Computed values

At the DFT-HSE06 level, a (110) film of Rb2TeO2F4 (about 10 Å thick ({10-10} on the underlying hexagonal axes), with K for the outermost Rb) shows a VBM depth below vacuum of 7.52 eV.
According to DFT-r2SCAN, a neutral N vacancy defect in ZrNbNO₃ (P2₁) (vs. pure elements, 24 atoms/cell) has a ΔEf of 3.15 eV.
According to DFT-HSE06, the NbNi₂Al₅(100) surface (I4/mmm) (t_film = 9.8 Å) has a vacuum work function of 4.50 eV.
According to EV93, an Au atom occupying a Fe lattice site in B2 iron monosilicide (1-in-16 replacement) has an average DOS within approximately ±0.4 eV of the Fermi level of 0.580 states/eV per atom, a spin polarisation of the electronic states near the Fermi level of 29.68 %, a total spin magnetic moment of the cell of 2.683 μB and a maximum atom-resolved spin moment of 0.507 μB.